{"formula": "hexagonal BaNi₃Cu₂", "sg": "P6/mmm", "xc": "HSE12s", "remark": "without LO-TO splitting", "highest Γ-point phonon frequency [cm^-1]": 254}
{"formula": "tetragonal Ba₂ZnAl₇", "sg": "P4̄m2", "xc": "SevenNet-0 (machine-learned potential)", "remark": "without LO-TO splitting", "highest Γ-point phonon frequency [cm^-1]": 263}